Simulation summary

tetragonal CrV2O4 (I4_1/amd, #141)
functional: r2SCAN+U
calculated density: 4.85 g/cm^3
energy above the convex hull of competing phases: 94 meV/atom

monoclinic La2CoMoO6 (P2_1/c, #14)
functional: r2SCAN+U
calculated density: 6.83 g/cm^3
energy above the convex hull of competing phases: 8 meV/atom

orthorhombic Zn2NI (Pnma, #62)
functional: r2SCAN+rVV10
calculated density: 5.78 g/cm^3
energy above the convex hull of competing phases: -60 meV/atom
cohesive energy of the solid: 2.76 eV/atom

monoclinic Ba4Cu2Fe2O9 (C2, #5)
functional: r²SCAN
calculated density: 5.61 g/cm^3
cohesive energy of the solid: 5.04 eV/atom

monoclinic K2CoPdF6 (P2_1/c, #14)
functional: r2SCAN+U
calculated density: 4.14 g/cm^3
energy above the convex hull of competing phases: 6 meV/atom

monoclinic La4BiO4I (C2/m, #12)
functional: r2SCAN+rVV10
calculated density: 6.95 g/cm^3
energy above the convex hull of competing phases: 27 meV/atom
cohesive energy of the solid: 6.34 eV/atom

hexagonal cesium hexafluorozirconate (P6_3mc, #186)
functional: r²SCAN
calculated density: 4.22 g/cm^3
energy above the convex hull of competing phases: 14 meV/atom
cohesive energy of the solid: 5.05 eV/atom

monoclinic VReSn2As2 (P2_1/m, #11)
functional: r²SCAN
calculated density: 9.43 g/cm^3
energy above the convex hull of competing phases: 178 meV/atom
cohesive energy of the solid: 4.15 eV/atom
Fermi-level density of states: 0.08 per eV per atom

orthorhombic CaEuSc2O5 (Cmcm, #63)
functional: r²SCAN
calculated density: 5.21 g/cm^3
energy above the convex hull of competing phases: 37 meV/atom
cohesive energy of the solid: 6.47 eV/atom
Fermi-level density of states: 0.09 per eV per atom

orthorhombic YMnOs (Imma, #74)
functional: r²SCAN
calculated density: 10.22 g/cm^3
cohesive energy of the solid: 5.44 eV/atom
Fermi-level density of states: 0.65 per eV per atom

SmRhGe3 (I4mm)
functional: r²SCAN
calculated density: 8.16 g/cm^3
energy above the convex hull of competing phases: 9 meV/atom
Fermi-level density of states: 0.29 per eV per atom

CsNbO3 (P4mm)
functional: r2SCAN+rVV10
calculated density: 5.14 g/cm^3
cohesive energy of the solid: 5.95 eV/atom

LaThS3 (R3c)
functional: r2SCAN+rVV10
calculated density: 5.43 g/cm^3
energy above the convex hull of competing phases: 200 meV/atom
cohesive energy of the solid: 6.18 eV/atom
Fermi-level density of states: 0.46 per eV per atom

orthorhombic cesium tin iodide (Pnma, #62)
functional: r²SCAN
calculated density: 4.44 g/cm^3
energy above the convex hull of competing phases: 6 meV/atom
cohesive energy of the solid: 2.61 eV/atom

orthorhombic Cs4PdSn4 (I222, #23)
functional: r²SCAN
calculated density: 4.59 g/cm^3
energy above the convex hull of competing phases: 28 meV/atom
cohesive energy of the solid: 2.60 eV/atom

cubic Sr2FeVO6 (Fm-3m, #225)
functional: r²SCAN
calculated density: 5.41 g/cm^3
energy above the convex hull of competing phases: 69 meV/atom
cohesive energy of the solid: 5.71 eV/atom

monoclinic ScZr8Cd (P2_1/m, #11)
functional: r²SCAN
calculated density: 6.37 g/cm^3
energy above the convex hull of competing phases: 42 meV/atom
cohesive energy of the solid: 5.08 eV/atom
Fermi-level density of states: 0.74 per eV per atom

hexagonal CaPd2 (P6_3/mmc, #194)
functional: r²SCAN
calculated density: 7.44 g/cm^3
cohesive energy of the solid: 4.12 eV/atom
Fermi-level density of states: 0.31 per eV per atom

orthorhombic ScPtSi2 (Pnma, #62)
functional: r²SCAN
calculated density: 7.25 g/cm^3
energy above the convex hull of competing phases: 50 meV/atom
cohesive energy of the solid: 5.66 eV/atom
Fermi-level density of states: 0.37 per eV per atom

orthorhombic K2NiP2 (Cmcm, #63)
functional: r2SCAN+rVV10
calculated density: 2.77 g/cm^3
energy above the convex hull of competing phases: -31 meV/atom
cohesive energy of the solid: 3.35 eV/atom

Ta2VRh (Fm-3m)
functional: r²SCAN
calculated density: 13.74 g/cm^3
cohesive energy of the solid: 6.78 eV/atom
Fermi-level density of states: 0.45 per eV per atom

trigonal YbAl2Si2 (P-3m1, #164)
functional: r²SCAN
calculated density: 4.68 g/cm^3
energy above the convex hull of competing phases: -34 meV/atom
cohesive energy of the solid: 4.11 eV/atom
Fermi-level density of states: 0.39 per eV per atom

monoclinic Rb2Mn2Pd3Br12 (P2_1/m, #11)
functional: r2SCAN+U+rVV10
calculated density: 4.37 g/cm^3
energy above the convex hull of competing phases: 48 meV/atom

cubic U4Ir7Be6 (Im-3m, #229)
functional: r²SCAN
calculated density: 15.13 g/cm^3
energy above the convex hull of competing phases: 168 meV/atom
cohesive energy of the solid: 6.04 eV/atom
Fermi-level density of states: 0.63 per eV per atom